Computed values

CuAgAl₂S₂Te₂ (No. 1) | HSE06 | θD from the mean sound velocity: 263.4 K
YZnNiGe₂ (No. 119), Hf_{Y}, 1 out of 5 | PBEsol | density of states within about 0.4 eV of the Fermi energy: 0.249 states/eV per atom
Yb₂Ni₁₂P₇ (No. 174), As_{P} (3-fold site), 1 out of 14 | HSE06 (remark: doubtful: the average over energy may be far from the value at the Fermi level itself, and can even change the other way) | density of states within about 0.4 eV of the Fermi energy: 0.407 states/eV per atom
1T-SnSe2 (P-3m1), Ge substituting for Se, 1 in 18 | r²SCAN+rVV10 | a: 3.825 Å | length of lattice vector c: 6.107 Å | mean distance between the dopant and its 3 nearest neighbours: 2.569 Å | change in cell volume per atom: -1.852 %
RhNiZn2 (P4/mmm), neutral Ni-on-Zn antisite, 32-atom cell, from the pure elements | r²SCAN+rVV10 | formation energy E_f: 1.15 eV
Ti₃In (No. 225), (110)-oriented surface, 6.9 Å thick film | HSE06 | computed bandgap: 0.00 eV
Ir₂CuAl₄ (No. 166) | PBEsol | density of states within about 0.2 eV of the Fermi energy: 0.256 states/eV per atom | isotropic shear modulus μ (Hill approximation): 72.96 GPa | Hill-averaged Young's modulus: 191.6 GPa | single-crystal elastic constant C11: 294.9 GPa | single-crystal elastic constant C12: 138.0 GPa | single-crystal elastic constant C13: 101.8 GPa
TaW3Mo4 (Immm), (100) surface, 7.9 Å film | r²SCAN+SOC | density of states within about 0.2 eV of the Fermi energy: 0.824 states/eV per atom
RuAl₃ (No. 136), (001)-oriented surface, 9.8 Å thick film | HSEsol (remark: doubtful: it includes the strain energy of another functional's geometry) | surface energy γ: 2.35 J/m²
SrCaSiO₄ (No. 11), Sb_{Si}, 1 out of 4 | TASK | computed maximum gap around the Fermi energy: 2.826 eV | computed energy gap between occupied and unoccupied states: 1.497 eV
Be₂SeTe (No. 122), (110)-oriented surface, 7.6 Å thick film | PBEsol | E_vac − E_VBM: 5.63 eV
Ge₂SSe (No. 26), two-dimensional structure, 1L nanosheet | LDA | EA: 3.52 eV
Ga5PAs2Sb2 (P1), neutral As vacancy (site 1 of 2), 30-atom cell, from the pure elements | PBEsol (remark: doubtful) | formation energy E_f: 2.91 eV
BaAl2S2Se2 (Cccm), As substituting for Se, 6.25% As | r2SCAN | total spin moment ms of the cell: 1 μ_B | maximum site-projected spin moment: 0.415 μ_B
Pb2SSe (I41/amd) | LDA (remark: doubtful: it includes the strain energy of another functional's geometry) | heat of formation: -0.53 eV atom⁻¹
Ca₂Cu₄SiGe (No. 164) | r2SCAN | cell volume per atom: 18.1 Å3/atom
MgZnSnO4 (Cm) | HSE06 | computed maximum gap around the Fermi energy: 2.012 eV | computed energy gap between occupied and unoccupied states: 2.012 eV
In₂GaPSb₂ (No. 119), (100)-oriented surface, 8.7 Å thick film | r2SCAN | EA: 3.95 eV
ScNi₂Ag (No. 123), Ti_{Sc}, 1 out of 8 | r2SCAN | a: 3.977 Å | length of lattice vector c: 3.546 Å | mean distance between the dopant and its 12 nearest neighbours: 2.657 Å | change in cell volume per atom: -0.605 %
Pt₄Se₇Te (No. 156), Cl_{Se} (site 1 of 7), 1 out of 21 | LDA | density of states within about 0.4 eV of the Fermi energy: 0.330 states/eV per atom
Mg2HfPt3 (P-3m1), (10-10) surface, 7.9 Å film | mBEEF | density of states within about 0.2 eV of the Fermi energy: 0.461 states/eV per atom
manganese silver nitride (Mn3AgN) (P-4m2), neutral N-on-Ag antisite, simulation box of 30 atoms | r2SCAN | mean outward NN displacement Δr around the defect: -0.223 Å | largest atomic shift in the host crystal: 2.471 Å
YUBi₂ (No. 123) | PET-OMat-S (machine-learned potential) | bulk modulus K: 55 GPa
CaZnSbH (No. 156), V_{Zn}⁰, supercell of 36 atoms | r2SCAN | mean outward NN displacement Δr around the defect: 0.162 Å | largest atomic shift in the host crystal: 0.260 Å
GaAl₅As₄Sb₂ (No. 156) | HSE06 | computed maximum gap around the Fermi energy: 0.616 eV | computed energy gap between occupied and unoccupied states: 0.616 eV
YTaN₂ (No. 62) | HSE03 | density of states within about 0.4 eV of the Fermi energy: 0.142 states/eV per atom
CaWO₄ (No. 88), (101)-oriented surface, 14.2 Å thick film | vdW-DF-C09 (remark: doubtful: it includes the strain energy of another functional's geometry) | surface energy γ: 0.93 J/m²
Ti4NiZn (P4/mmm), (101) surface, 11.4 Å film | r2SCAN | average nearest-neighbor distance: 2.621 Å | vertical distance between the film's topmost and bottommost nuclei: 10.25 Å | smallest interatomic separation: 2.460 Å
CoPd2 (I4/mmm) | r2SCAN | magnetic moment: 0.91 Bohr magnetons per atom
HfNb2VN4 (P3m1), neutral N interstitial, 32-atom cell | PBEsol | density of states within about 0.4 eV of the Fermi energy: 0.329 states/eV per atom
RuIrCu₂Al₈ (No. 21), V_{Cu}⁰ (next to 8 Al and 2 Ru), 36-atom supercell, referenced to the pure elements | r2SCAN | formation energy E_f: 1.17 eV
Hf₃N (No. 182) | r2SCAN (remark: doubtful: the average over energy may be far from the value at the Fermi level itself, and can even change the other way) | density of states within about 0.4 eV of the Fermi energy: 0.444 states/eV per atom